{"formula": "trigonal AgMgCrCl₆ (silver magnesium chromium chloride)", "sg": "P3̄1c, #163", "xc": "r²SCAN+U", "average atomic basin volume of silver from Bader analysis [Å³]": 19.7, "average atomic basin volume of magnesium from Bader analysis [Å³]": 5.5, "average atomic basin volume of chromium from Bader analysis [Å³]": 9.2, "average atomic basin volume of chlorine from Bader analysis [Å³]": 27.7}
{"formula": "monoclinic Sr-Mg-Cu-Zn compound Sr₂MgCu₆Zn", "sg": "C2/m, #12", "xc": "r²SCAN", "average atomic basin volume of strontium from Bader analysis [Å³]": 21.0, "average atomic basin volume of magnesium from Bader analysis [Å³]": 9.4, "average atomic basin volume of copper from Bader analysis [Å³]": 21.1, "average atomic basin volume of zinc from Bader analysis [Å³]": 20.0}